First-principles data

Ba3SrMg2Te2O12 in R3m / r2SCAN / strongest Raman line 746 cm-1 / strongest Raman line percent of area 29 / strongest Raman line efficiency 100 ×10⁻⁹ per cm per sr / total Raman efficiency 350 ×10⁻⁹ per cm per sr / mean electronic permittivity 3.68
tetragonal ScGeNbO6 in P4_2nm, tetragonal / r2SCAN / strongest Raman line 612 cm-1 / strongest Raman line percent of area 17 / strongest Raman line efficiency 160 ×10⁻⁹ per cm per sr / total Raman efficiency 950 ×10⁻⁹ per cm per sr / mean electronic permittivity 4.91